formula & system & functional & remark & change in n-type Schottky barrier height, ΔSBH_n (positive with rising EWF) [eV] \\
\hline
Al_Ti in the TiN(001)/m-HfO2(010)/TiN(001) stack with 7.5 excess O per nm² & electrode surface layer at interface 1, local coordination 5×N + 1×O, areal concentration 9.4×10¹³ cm⁻² & r²SCAN & one site in one model; only its sign was checked against measurements & 0.01 \\
La_Hf in the Pt(111)/m-HfO2(010)/Pt(111) stack & distance 2.3 Å to the electrode's outermost atomic plane, interface 1, bonds to 7 O, 9.4×10¹³ cm⁻² & GGA-PBEsol & one site in one model; includes another atom's leaving its site; only its sign was checked against measurements & 0.02 \\
vacancy on an O site in a stack of (010)-oriented monoclinic HfO2 between W(110) electrodes, enriched by 5.6 O atoms per square nanometre & 1.9 Å from the terminating plane of the electrode at interface 2, local bonding 2 Hf + 1 W, density per area 9.4×10¹³ cm⁻² & GGA-PBEsol & one site in one model; only its sign was checked against measurements & -0.08 \\
oxygen vacancy in a stack of (010)-oriented monoclinic ZrO2 between two TiN(001) electrodes & interface 2, m-ZrO2 side, 4.3 Å from the electrode's surface plane, site bonded to 3 Zr, 9.2×10¹³ /cm² & HSE & one site in one model; includes a wider rearrangement of the stack; only its sign was checked against measurements & 0.00 \\